Simulation summary

According to HSE06-D3(BJ)//r2SCAN+rVV10 with a CCSD(T) cluster correction, the etch step (*O)3SiF + HF(g) + MeOH(g) → (*O)2SiF2 + *OH + CH3OH(g) (HF breaking the Si-O back bond, with MeOH as the proton's relay) on α-cristobalite SiO$_{2}$(101) slab terminated by 4.9 single Si–OH groups per nm² of surface (1.63 nm² supercell) (remark: r2SCAN+rVV10 missed its lab check on barriers) has an E(TS) − E(adsorbed reactants) of 1.71 eV, a transition-state energy relative to the separated reactants of 0.38 eV and an E$_{a}$,rev (from adsorbed products) of 0.73 eV.